Calculated properties

crystal; symmetry; case; functional; result
As2W; C2/m, monoclinic; -; optB88-vdW; density of states within about 0.4 eV of the Fermi energy 0.445 states/eV per atom
AgAlCaY; F-43m, cubic; neutral aluminum-on-silver antisite, 32-atom cell; LDA; density of states within about 0.4 eV of the Fermi energy 0.577 states/eV per atom
Au2Nb; P6/mmm, hexagonal; titanium incorporated on the gold sublattice, 1 in 18; r2SCAN; "density of states within about 0.4 eV of the Fermi energy 0.501 states/eV per atom; near-EF spin polarization 14.16 %; largest atomic spin magnetic moment 0.971 μB"
Ti3NiS6; R-3; Pt substituting for Ti (site 2 of 2), 16.7% Pt; r2SCAN; density of states within about 0.4 eV of the Fermi energy 0.502 states/eV per atom
ε-Co3N; -; -; mBEEF; "density of states within about 0.4 eV of the Fermi energy 0.879 states/eV per atom; near-EF spin polarization -54.06 %; largest atomic spin magnetic moment 1.206 μB"
Mn5Si; P-62m; neutral Si-on-Mn antisite (next to 10 Mn and 2 Si), 36-atom cell; HSE12s; density of states within about 0.4 eV of the Fermi energy 0.531 states/eV per atom
HfNiSi2; P4/nmm, tetragonal; platinum incorporated on the nickel sublattice, 1 in 8; PBEsol; density of states within about 0.4 eV of the Fermi energy 0.579 states/eV per atom
La4NiPd3Zn2; Cm, monoclinic; -; r2SCAN; "density of states within about 0.4 eV of the Fermi energy 0.724 states/eV per atom; Voigt–Reuss–Hill shear modulus 20.19 GPa; VRH Young's modulus 55.75 GPa; Γ-point frequency of the computational cell's topmost phonon branch 169.2 cm^-1; ΔE_mix vs. Immm La2Ni2Zn and Immm La2Pd2Zn 3.417 meV per atom; ν (Hill average) 0.381"